First-principles data

PBEsol gives Ba2BiKO5 [Immm, orthorhombic] (biaxial ε_∥ = -2%, (010) plane) (remark: without LO-TO splitting) an ω_max(Γ) of 612 cm^-1.